compound, symmetry, case, functional, remark, maximum zone-center phonon frequency (no LO-TO splitting) [cm⁻¹], experimental value
hexagonal graphite (C), -, -, vdW-DF-cx, without LO-TO splitting, 1598, "highest zone-centre phonon 1588 cm⁻¹ (hexagonal graphite, 298 K, E1u mode, infrared-active, infrared reflectance)"
Mg₂PdAl, F4̄3m, -, PBEsol, without LO-TO splitting, 317, -
NaCaIn₃P₄, P4̄3m, at the lattice parameters of NaSrIn₃P₄, MACE-MPA-0+D3(BJ) (machine-learned potential), without LO-TO splitting, 335, -
ScInN2, P4/mmm, +2.4% uniaxial strain along [110], PET-OMat-S (machine-learned potential), without LO-TO splitting, 514, -